First-principles data

We ran RPBE//r²SCAN+rVV10 on the etch step (*O)3SiCl + Cl2(g) → (*O)2SiCl2 + *OCl (Cl2 breaking the Si-O back bond) on OH-functionalized amorphous SiO$_2$ at 4.1 OH/nm² (surface Si with pre-reaction bonds to O of 1.61, 1.63 and 1.64 Å and to Cl of 2.01 Å, of which the 1.64 Å one breaks, lateral cell area 1.45 nm²) (remark: not checked against measurements; one patch of a glass that a learned potential made; one site of one small amorphous model; the surface is metastable, as it has a lower form) and found that its adsorption energy before reaction (negative if bound) is 0.06 eV, its reaction energy (from the separated reactants to the product) is 0.50 eV and its reaction energy (from the separated reactants to the product, at the best site found) is 0.04 eV.
We ran rev-vdW-DF2//r²SCAN+rVV10 on the reaction Ga(C2H5)3(g) → Ga(C2H5)2* + C2H5* (dissociative adsorption) at two neighbouring rebonded atoms at a step's foot (bare Si and bare Si) on otherwise H-passivated Si(001)-2×1 surface with rebonded SB steps (lateral cell area of 4.73 nm²) (remark: not checked against measurements) and found that its adsorption energy before reaction (negative if bound) is -1.20 eV and its reaction energy (from the separated reactants to the product) is -3.28 eV.
When the ligand transfer Cl* + Hhfac → hfac* + HCl, which hands hfac to a top Hf atom (originally bonded to 4 O and 3 Cl) on chlorinated ($\bar{1}$11) facet of m-HfO$_2$ carrying 9.2 Cl per square nanometre (A = 1.31 nm² per surface cell) is calculated with RPBE//r²SCAN+rVV10 (remark: not checked against measurements; includes the strain of a crowded layer), the adsorption energy before reaction (negative if bound) is 0.31 eV.
When the reaction SiH3CH3(g) → SiH2CH3* + H* (dissociative adsorption) at the two atoms of one dimer (bare Ge and bare Ge) on silicon (001) with a three-layer germanium overlayer and a clean (2×1) surface (lateral cell area of 2.36 nm²) is calculated with RPBE//r²SCAN+rVV10 (remark: not checked against measurements), the adsorption energy before reaction (negative if bound) is 0.08 eV and the reaction energy (from the separated reactants to the product) is -0.73 eV.
When the reaction GeH4(g) → GeH3* + H* (dissociative adsorption; GeH3 goes to the C atom and H to the Si atom) at an atom of a step's edge and a top atom bonded to it (bare Si and bare C) on otherwise H-passivated 4H-SiC(000$\bar{1}$) surface with bilayer-high steps (lateral cell area of 2.62 nm²) is calculated with RPBE//r²SCAN+rVV10 (remark: not checked against measurements), the adsorption energy before reaction (negative if bound) is 0.18 eV and the reaction energy (from the separated reactants to the product) is -2.09 eV.
We ran rev-vdW-DF2//r²SCAN+rVV10 on the reaction P(SiH3)3(g) + Cl* → P(SiH3)2* + SiH3Cl(g) (exchange with a surface group; the two bonds swap partners) at a surface Ge atom on Cl-terminated Ge(001)-(2×1) (lateral cell area of 2.56 nm²) (remark: not checked against measurements) and found that its adsorption energy before reaction (negative if bound) is -0.36 eV, its reaction energy (from the separated reactants to the separated products) is -0.39 eV, its reaction energy (from the separated reactants to the adsorbed products, before desorption) is -0.40 eV and its desorption energy of the gaseous product is 0.02 eV.
We ran RPBE//r²SCAN+rVV10 on the reaction N-H* + Ti(OiPr)4 → N-Ti(OiPr)3* + iPrOH (first ligand exchange) on β-Si$_3$N$_4$ (0001) surface with NH$_2$ and NH densities of 6.0 and 6.0 nm⁻², respectively (lateral cell area of 1.50 nm²) (remark: not checked against measurements) and found that its adsorption energy before reaction (negative if bound) is 0.95 eV, its reaction energy (from the separated reactants to the separated products) is 0.88 eV, its reaction energy (from the separated reactants to the separated products, at the best site found) is 0.89 eV, its reaction energy (from the separated reactants to the adsorbed products, before desorption) is 1.65 eV and its desorption energy of the gaseous product is -0.77 eV.
We ran r²SCAN+rVV10 on the ligand transfer Cl* + Zn(C2H5)2 → C2H5* + ZnCl(C2H5), which hands C2H5 to a top Ni atom (originally bonded to 5 Cl) on NiCl$_2$(10$\bar{1}$4) (A = 1.44 nm² per surface cell) (remark: not checked against measurements) and found that its adsorption energy before reaction (negative if bound) is -0.93 eV and its reaction energy (from the separated reactants to the separated products, in the surface's lowest form found) is 0.59 eV.